Computed values

| formula | symmetry | case | functional | formation energy [eV/atom] |
|---|---|---|---|---|
| Bi2Sb2S3Te3 | Cm | sheet, 1 layer | PBE+D3(BJ) | -0.2 |